{"formula": "pyrochlore Mn₂Y₂O₇", "case": "gap: HSE06, wavelength: 288, period: 100, width: 30, height: 150", "xc": "r²SCAN with the gap of HSE06, with independent particles", "film's refractive index n at 288 nm": 2.66, "film's extinction coefficient k at 288 nm": 1.56}
{"formula": "cubic SnIn₄Se₄", "sg": "Pa3̄", "xc": "r²SCAN0", "magnetic moment [μB/atom]": 0.00}
{"formula": "Hf2AlN MAX phase", "sg": "P63/mmc", "xc": "PBEsol", "shear modulus [GPa]": 116, "Young's modulus [GPa]": 283}
{"formula": "monoclinic BaB₂S₄", "sg": "Cc", "xc": "r²SCAN+rVV10", "lattice thermal conductivity along a at 300 K by the Boltzmann equation in r2SCAN [W/(m K)]": 1.50, "lattice thermal conductivity along b at 300 K by the Boltzmann equation in r2SCAN [W/(m K)]": 0.95, "lattice thermal conductivity along c at 300 K by the Boltzmann equation in r2SCAN [W/(m K)]": 2.73, "free path beyond which half of the heat is carried at 300 K by the Boltzmann equation in r2SCAN [nm]": 15.4, "mean lattice thermal conductivity with one isotope of each element at 300 K by the Boltzmann equation in r2SCAN [W/(m K)]": 1.64, "share of the heat-carrying phonons' scattering that is by four-phonon collisions at 300 K by the Boltzmann equation in r2SCAN [%]": 14.0}
{"formula": "orthorhombic ordered CdTe₀.₇₅Se₀.₂₅", "sg": "Pmm2", "xc": "HSEsol", "theoretical least direct gap [eV]": 1.31, "theoretical band gap with spin-orbit coupling [eV]": 1.06, "density [g/cm³]": 5.84, "energy above competing phases [meV/atom]": 9}
{"formula": "LaHf2Ir2", "sg": "I4/mmm", "case": "(103) surface", "xc": "r2SCAN", "surface energy [J/m2]": 1.63}
{"formula": "harmunite (monocalcium ferrite)", "xc": "r2SCAN", "volume [Å³/atom]": 10.6}
{"formula": "monoclinic Mn₃Ni₂O₈ (100) surface", "sg": "C2/m", "xc": "r²SCAN+U", "surface energy [J/m2]": 0.71}
{"formula": "Sc4As3S", "sg": "Cmmm", "xc": "PBEsol", "phonon-limited resistivity at 300 K along the best direction [μΩ cm]": 15.92, "ratio of the highest to the lowest resistivity by direction": 1.05, "phonon-limited resistivity at 77 K by Ziman's formula [μΩ cm]": 1.61, "rise of the phonon-limited resistivity with temperature at 300 K [% per K]": 0.391, "Drude lifetime of the electrons at 300 K [fs]": 18.8, "plasma energy in PBEsol [eV]": 3.98}
{"formula": "orthorhombic SnS (tin(II) sulfide)", "sg": "Cmc2₁", "xc": "HSE06+D3", "strength per volume of all the infrared lines in HSE06 [km/mol per Å³]": 40.07}
{"formula": "monoclinic LaN₂ (101̄) surface", "sg": "C2/c", "xc": "r2SCAN", "work function [eV]": 1.98}
{"formula": "tetragonal Ga₂GeTe", "sg": "I4̄2d", "xc": "DD-RSH-CAM with spin-orbit coupling", "theoretical excess of the least direct gap over the band gap by DD-RSH-CAM [eV]": 0.00}
{"formula": "tetragonal CoCu₂Ba₂O₂S₂", "sg": "I4/mmm", "xc": "r2SCAN", "shear modulus [GPa]": 43, "Young's modulus [GPa]": 110}
{"formula": "monoclinic Nb₅TiC₄", "sg": "C2/m", "xc": "phonons alone in r²SCAN, at 300 K", "mean free path of electrons at 300 K in r2SCAN, with any correction for spin-orbit coupling [nm]": 5.8, "phonon-limited resistivity at 300 K in r2SCAN, with any correction for spin-orbit coupling [μΩ cm]": 40.02}
{"formula": "cubic ZrLu₃O", "sg": "Pm3̄m", "xc": "r²SCAN+rVV10", "shear modulus [GPa]": 40, "Young's modulus [GPa]": 104}
{"formula": "hexagonal Zr₅Ge₃", "sg": "P6₃/mcm", "xc": "PBEsol", "resistivity at 300 K of a square wire 8 nm wide [μΩ cm]": 33.4}
{"formula": "orthorhombic Sn₂CaO₃", "sg": "Pnma", "xc": "r²SCAN's bands fitted to HSE06's (with spin-orbit coupling)", "band gap of the bands used, in HSE06 with spin-orbit coupling [eV]": 1.61}
{"formula": "Co2Al3", "sg": "P-3m1", "xc": "r2SCAN", "spin polarisation of the current, negative for the minority spin [%]": 31, "lowest plasma frequency of any direction [eV]": 4.36, "highest plasma frequency of any direction [eV]": 4.95, "resistivity times mean free path [10⁻¹⁶ Ω m²]": 10.2, "resistivity times mean free path, along the best axis [10⁻¹⁶ Ω m²]": 9.4, "resistivity times mean free path, along the worst axis [10⁻¹⁶ Ω m²]": 12.1}
{"formula": "tetragonal Cr₂B (dichromium boride)", "sg": "I4/mcm", "case": "(332) slab, spin-unpolarized", "xc": "r2SCAN", "surface energy [J/m2]": 3.84}
{"formula": "orthorhombic Tl₂S₃ (thallic sulfide)", "sg": "Cmc2₁", "xc": "r2SCAN", "magnetic moment [μB/atom]": 0.00}
{"formula": "orthorhombic Cu₂BaSe₂", "sg": "Pnma", "xc": "r²SCAN's bands fitted to HSE06's (with spin-orbit coupling)", "band gap of the bands used, in HSE06 with spin-orbit coupling [eV]": 1.65}
{"formula": "ZrRhCu2", "sg": "Pmmn", "xc": "r²SCAN+rVV10, from the Fermi surface", "mean plasma frequency [eV]": 4.06}
{"formula": "AuSb", "sg": "P63/mmc", "xc": "r2SCAN", "theoretical band gap [eV]": 0.00}
{"formula": "Mg2CdO3", "sg": "I4/mmm", "case": "bands: hse06, direction: fastest, kelvin: 300, field: 100, length: 50", "xc": "ensemble Monte Carlo (on r²SCAN's valleys corrected by HSE06)", "maximum drift velocity of electrons [10⁷ cm/s]": 2.427, "field at which electrons reach 90% of their maximum velocity [kV/cm]": 390, "drift velocity of electrons at 100 kV/cm [10⁷ cm/s]": 1.07, "mean energy of electrons at 100 kV/cm [eV]": 0.052, "mean velocity of electrons over their first 50 nm at 100 kV/cm [10⁷ cm/s]": 1.01, "electron mobility along the field by Monte Carlo [cm²/(V s)]": 190}
{"formula": "monoclinic NaNbO₈P₂", "sg": "P2₁/c", "xc": "HSE06", "theoretical band gap [eV]": 5.11}
{"formula": "Fe5Al2Si", "sg": "I4/mmm", "case": "(100) surface", "xc": "r2SCAN", "surface energy [J/m2]": 1.87}
{"formula": "Pd6Ag3Te", "sg": "C2/m", "case": "temperature: 300", "xc": "r2SCAN", "remark": "without scattering by electrons; metallic, and in good metals electrons carry most of the heat; the lattice part leaves out scattering by electrons, so may be too high", "lattice thermal conductivity in its best direction at 300 K by the Boltzmann equation in r2SCAN [W/(m K)]": 1.61, "mean lattice thermal conductivity with one isotope of each element at 300 K by the Boltzmann equation in r2SCAN [W/(m K)]": 1.36, "lattice thermal conductivity along a at 300 K by the Boltzmann equation in r2SCAN [W/(m K)]": 1.57, "lattice thermal conductivity along b at 300 K by the Boltzmann equation in r2SCAN [W/(m K)]": 1.16, "lattice thermal conductivity along c at 300 K by the Boltzmann equation in r2SCAN [W/(m K)]": 1.33}
{"formula": "orthorhombic CoBa₂O₃", "sg": "Immm", "xc": "r²SCAN+rVV10", "density [g/cm³]": 6.17, "energy above competing phases [meV/atom]": 31, "cohesive energy [eV/atom]": 5.30}
{"formula": "orthorhombic ZrSiTe₄", "sg": "Cmc2₁", "xc": "vdW-DF3-opt2", "magnetic moment [μB/atom]": 0.00}
{"formula": "tetragonal Mo₂PrSi₂C", "sg": "P4/mmm", "xc": "phonons alone in PBEsol, at 300 K", "mean free path of electrons at 300 K [nm]": 4.2}
{"formula": "La3Al11", "sg": "Immm", "xc": "r2SCAN", "share of the positive part of the expansion at 300 K that modes with a negative Grüneisen parameter cancel, by r2SCAN [%]": 0.00, "mean linear thermal expansion at 300 K in the full quasi-harmonic approximation by r2SCAN [10⁻⁶/K]": 14.7}
{"formula": "ScCu3Al2", "sg": "P-3m1", "case": "(0001) surface", "xc": "r2SCAN", "surface energy [J/m2]": 1.42}